First-principles data

r2SCAN+rVV10 gives single Mn atom on unsupported 1H-phase MoSe₂ monolayer with one substitutional O at an upper-face Se site (at the transition state for crossing the sheet) a closest Mn–Mo distance of 2.36 Å and a sheet deformation energy of 5.30 eV. r2SCAN meta-GGA gives Mn-decorated Σ3 (112)[1-10] coherent twin boundary of bcc Mo (taking the place of molybdenum atoms, 1.37 solute atoms per square nanometre) a shortest Mn-Mo contact of 2.70 Å, a Bader charge q_B of the Mn impurity of 0.21 e and a change in grain boundary normal expansion with respect to the clean boundary of -0.02 Å.